Q: What does r2SCAN+rVV10 give for the SrPrCuSe3 (101) surface [Pnma, #62] (remark: 4f levels left out)?
A: The ionization potential (IP) is 4.91 eV.

Task: estimate the r2SCAN+rVV10 result for the (110) surface of ZnBeTe2 [I-42d].
Answer: ionization potential (IP) 5.47 eV

Q: What does r2SCAN+rVV10 give for the Ag3AsS4 (010) surface [Pmn2_1, #31]?
A: The ionization potential (IP) is 5.67 eV.

Task: estimate the r2SCAN+rVV10 result for the (010) surface of In4SeS3 [Pmn21].
Answer: ionization potential (IP) 5.44 eV

Task: estimate the r2SCAN meta-GGA result for the SrBON (01-12) surface [R-3c, #167].
Answer: ionization potential (IP) 2.71 eV

Task: estimate the r2SCAN meta-GGA result for the LaOS (100) surface [Cmce, #64].
Answer: ionization potential (IP) 5.55 eV

Q: What does r2SCAN+rVV10 give for the (111) surface of antifluorite Li2Te [Fm-3m]?
A: The ionization potential (IP) is 4.72 eV.

Q: What does r2SCAN+rVV10 give for the CdP2 (100) surface [Pna2_1, #33]?
A: The ionization potential (IP) is 4.83 eV.

Task: estimate the r2SCAN+rVV10 result for the Sb4O5I2 (100) surface [P2_1/c, #14].
Answer: ionization potential (IP) 6.42 eV

Q: What does r2SCAN meta-GGA give for the GeV2O7 (100) surface [Pa-3, #205]?
A: The ionization potential (IP) is 8.83 eV.

Q: What does r2SCAN meta-GGA give for the MnSn2O6 (310) surface [Pbcn, #60]?
A: The ionization potential (IP) is 7.28 eV.

Task: estimate the r2SCAN+rVV10 result for the CuIn3As2Se2 (001) surface [P-4m2, #115].
Answer: ionization potential (IP) 5.95 eV

Q: What does r2SCAN meta-GGA give for the (110) surface of Li4WO5 [I4]?
A: The ionization potential (IP) is 5.87 eV.

Q: What does r2SCAN+rVV10 give for the Cu2HgSnTe2Se2 (100) surface [C2, #5]?
A: The ionization potential (IP) is 4.89 eV.

Q: What does r2SCAN meta-GGA give for the KNa2Sb (111) surface [Fm-3m, #225]?
A: The ionization potential (IP) is 2.16 eV.

Task: estimate the r2SCAN+rVV10 result for the SiTe (110) surface [Pnma, #62].
Answer: ionization potential (IP) 5.15 eV

Task: estimate the r2SCAN meta-GGA result for the Sc2GeTe4 (100) surface [C2/m, #12].
Answer: ionization potential (IP) 4.99 eV

Q: What does r2SCAN meta-GGA give for the Sr2La2O5 (130) surface [Cmcm, #63]?
A: The ionization potential (IP) is 3.61 eV.

Q: What does r2SCAN+rVV10 give for the orthorhombic CaTiO3 (001) surface?
A: The ionization potential (IP) is 6.45 eV.

Task: estimate the r2SCAN+rVV10 result for the ilmenite-type TlSbO3 (0001) surface.
Answer: ionization potential (IP) 5.56 eV

Q: What does r2SCAN+rVV10 give for the PbHfS3 (001) surface [Pnma, #62]?
A: The ionization potential (IP) is 5.84 eV.

Task: estimate the r2SCAN+rVV10 result for the (100) surface of HgZnSn2Sb4 [I-4].
Answer: ionization potential (IP) 4.94 eV

Q: What does r2SCAN meta-GGA give for the TaVO4 (100) surface [I4_1md, #109]?
A: The ionization potential (IP) is 5.21 eV.

Task: estimate the r2SCAN+rVV10 result for the (010) surface of In4Te3 [Pnnm].
Answer: ionization potential (IP) 4.86 eV

Task: estimate the r2SCAN meta-GGA result for the LuBi3O6 (11-20) surface [R-3, #148].
Answer: ionization potential (IP) 4.72 eV

Q: What does r2SCAN+rVV10 give for the BaMgTe2 (101) surface [Pnma, #62]?
A: The ionization potential (IP) is 4.76 eV.

Task: estimate the r2SCAN meta-GGA result for the Sr6YSc(BO3)6 (3-2-12) surface [R-3, #148].
Answer: ionization potential (IP) 5.60 eV

Q: What does r2SCAN+U give for the double perovskite NiMnIn2O6 (111) surface?
A: The ionization potential (IP) is 6.34 eV.

Q: What does r2SCAN meta-GGA give for the SrCaPrSbO6 (-112) surface [P-1, #2] (remark: 4f levels left out)?
A: The ionization potential (IP) is 5.51 eV.

Q: What does r2SCAN meta-GGA give for the (100) surface of Cu8GeS6 [Pna21]?
A: The ionization potential (IP) is 5.16 eV.

Task: estimate the r2SCAN+rVV10 result for the Mg3TeSe2 (130) surface [Immm, #71].
Answer: ionization potential (IP) 5.31 eV

Task: estimate the r2SCAN+rVV10 result for the (10-10) surface of Mg(OH)Cl [P63mc].
Answer: ionization potential (IP) 7.53 eV